First-principles data

a zero-bias junction of FE ZrO2(001) (Pca2_1) with O-terminated IrO2(100) on both sides (8 cation planes thick, rutile IrO2 strained to fit the film, single domain, polarization counted from cubic fluorite, polarized from bottom to top, with one O moved from the film's outermost layer into the electrode at the top interface, one per 80 Å², neutral cell, planes counted from the interface that the polarization points away from) was studied in r²SCAN+rVV10 (remark: not checked against measurements; an electrode reconstructed; the film didn't stay uniform, so its phase and any polarization are only the starting ones), where its defect-induced band-edge shift in cation plane 1 (referenced to E_F) equals -0.10 eV, its defect-induced band-edge shift in cation plane 2 (referenced to E_F) equals -0.16 eV, its defect-induced band-edge shift in cation plane 3 (referenced to E_F) equals -0.19 eV, its defect-induced band-edge shift in cation plane 4 (referenced to E_F) equals -0.20 eV, its defect-induced band-edge shift in cation plane 5 (referenced to E_F) equals -0.21 eV and its defect-induced band-edge shift in cation plane 6 (referenced to E_F) equals -0.18 eV.
a short-circuited Pt(111)/Hf0.5Zr0.5O2(111)/Pt(111) capacitor with the film in the ferroelectric Pca2_1 phase (6 cation planes thick, ordered alloy, fcc Pt strained to fit the film, abrupt single-domain model, polarization counted from cubic fluorite, polarized from bottom to top, with one O vacancy just under cation plane 6 from the bottom (by its place in the cubic fluorite), on a site that is threefold in the bulk, one per 45 Å², neutral cell, planes counted from the interface that the polarization points away from) was studied in r²SCAN+rVV10 (remark: not checked against measurements; an electrode reconstructed; the vacancy moved to another sort of site, and these values are for that one), where its defect-induced band-edge shift in cation plane 1 (referenced to E_F) equals -0.04 eV, its defect-induced band-edge shift in cation plane 2 (referenced to E_F) equals -0.06 eV, its defect-induced band-edge shift in cation plane 3 (referenced to E_F) equals -0.09 eV, its defect-induced band-edge shift in cation plane 4 (referenced to E_F) equals -0.10 eV, its defect-induced band-edge shift in cation plane 5 (referenced to E_F) equals -0.13 eV and its defect-induced band-edge shift in cation plane 6 (referenced to E_F) equals -0.07 eV.